DFT results

When AlVW2O8 (P2/c) is calculated with r²SCAN+U, the average volume per atom is 10.4 Å3/atom.
When cubic Zr7Pd16InGa8 (Fm-3m) is calculated with PBEsol, the average volume per atom is 16.1 Å3/atom.
When monoclinic Sr2ErMoO6 (P2_1/c) is calculated with r2SCAN, the formation energy is -3.09 eV/atom.
We ran first-order quasi-harmonic phonons in HSE06 (with r²SCAN's k-mesh correction) on tetragonal CaYCu4Si4 (P4/mmm) and found that its HSE06 equilibrium volume at room temperature with phonon contributions is 16.22 Å3/atom and its fraction of the positive expansion contribution compensated by NTE modes (mode Grüneisen parameter γi < 0) at room temperature, calculated with HSE06 is 0.00 %.
We ran G0W0@r²SCAN on orthorhombic CdBeS2 (Pna2_1) and found that its theoretical Eg^QP (G₀W₀) is 4.07 eV.
When tetragonal CaRhSi3 (I4mm) is calculated with PBEsol, the formation energy is -0.69 eV/atom.
When cubic pyrochlore scandium pyrogermanate is calculated with r2SCAN, the density ρ is 5.20 g/cm³, the energy above the convex hull of competing phases is -8 meV per atom and the cohesive energy of the solid is 6.02 eV/atom.
When the orthorhombic barium pyrophosphate(011) surface is calculated with r²SCAN+rVV10, the surface energy is 0.66 J/m2.
We ran r2SCAN on tetragonal CaTi4Rh5 (P4/mmm) and found that its √⟨v_F²⟩ is 2.72 10⁵ m/s, its a-axis plasma frequency is 3.52 eV, its ωp,b is 3.52 eV and its c-axis plasma frequency is 1.53 eV.
When zircon (ZrSiO4) is calculated with HSE06, the theoretical min. direct gap is 6.77 eV, the density ρ is 4.66 g/cm³ and the energy above the convex hull of competing phases is -20 meV per atom. In experiments on ZrSiO4 (I41/amd), the density is 4.6 g/cm³ (zircon, 298 K).
We ran HSE06 on trigonal MgCdSeS (P3m1) and found that its average volume per atom is 25.9 Å3/atom.
We ran HSE06 with spin-orbit coupling on wurtzite-kesterite Ag2ZnSiS4 and found that its theoretical Eg is 2.95 eV. Experiment gives it a band gap of 3.28 eV (monoclinic, direct).
We ran r2SCAN on YSc2Rh (Pnma) and found that its formation energy is -0.53 eV/atom.
We ran an optimally tuned hybrid (PBE-based) on orthorhombic AgCu2PS4 (Pmn2_1) and found that its tuned short-range Hartree–Fock exchange fraction is 26.3 % and its Wannier function spread (tuning orbital) is 1.01 Å².
We ran r2SCAN on the (101) surface of tetragonal K3Nb(O2)4 (potassium tetraperoxoniobate) (I-42m) and found that its ionisation energy is 4.09 eV.
When monoclinic CaMgF4 (P2_1/c) is calculated with r2SCAN, the B0 is 80 GPa.
When the orthorhombic Y12Cu5In(111) surface (Immm) is calculated with r2SCAN, the work function Φ is 3.27 eV.
We ran r2SCAN on the tetragonal CaYPt4Si4(100) surface (P4mm) (remark: on the YPt2Si2 side of (100), S next to Y, H to Pt) and found that its H2S dissociated-state energy with the fragments next to each other (r2SCAN meta-GGA) is -1.88 eV.
When Sc5S6 (C2/m) is calculated with r²SCAN+rVV10, the density ρ is 3.34 g/cm³, the energy above the convex hull of competing phases is -31 meV per atom, the cohesive energy of the solid is 5.84 eV/atom and the DOS(EF) is 0.42 per eV per atom.
When the trigonal Pd7Ag2(2-1-11) surface (P-31m) is calculated with RPBE, the surface energy is 0.97 J/m2.
When tetragonal Y2Sc2Ga2O (I4/mmm) is calculated with r²SCAN+rVV10, the formation energy is -1.49 eV/atom.
When the orthorhombic Na3Au2Bi3(110) surface (Cmcm) is calculated with r2SCAN, the work function Φ is 3.63 eV.
When B19 MoIr is calculated with LDA, the B0 is 356 GPa.
We ran RPBE on the tetragonal ordered RhIn0.75Ga0.25(104) surface (P4/mmm) (remark: on (104), next to In and Rh, at a higher saddle than the lowest, with the bond at 1.63 Å) and found that its transition-state energy ETS for dissociative adsorption of O2 with the RPBE functional is -0.70 eV.